First-principles data

| Formula | System | Method | Remark | Result |
|---|---|---|---|---|
| amorphous phase of In-Ga-Zn-O with 2:3:1 cation stoichiometry | O atom (bonded to 1 In, 1 Ga and 1 Zn; 2.56 Å from the defect) at interstitial H (charge +1; as a hydroxyl; nearest metals Zn at 2.5 Å, Ga at 2.6 Å, In at 2.6 Å, In at 2.7 Å and In at 2.7 Å) | DFT (r2SCAN) | not checked against measurements; a learned potential made the glass; without the cell's charged background, about 0.2 eV higher per unit of positive charge; with the core hole its sign may differ | initial-state O 1s binding-energy shift (relative to its element's mean in the defect-free film) -0.46 eV; initial-state O 1s binding-energy shift (relative to the same atom without the defect) 0.20 eV |
| amorphous In-Ga mixed oxide with a molar In-to-Ga ratio of 1:5 | Ga atom (bonded to 5 O at 1.87 to 2.14 Å), quenched, defect-free, sample ID 3 | DFT (r2SCAN) | such values missed their lab check; a learned potential made the glass | quadrupole coupling C_Q of ⁷¹Ga -18.9 MHz; field-gradient asymmetry η 0.64 |